First-principles data

When a two-dimensional crystal of BiSb<sub>5</sub>Te<sub>9</sub> (space group Cm, monoclinic) (2-layer) is calculated with PBE+D3(BJ), the hole conductivity effective mass (directional harmonic mean) is 0.184 mₑ.
We ran PET-OMat-S (machine-learned potential) on a neutral Si vacancy (site 6 of 8) in GeSi8C3 (space group P3m1) (36-atom cell, from the pure elements) and found that its E<sub>f</sub> is -1.4 eV.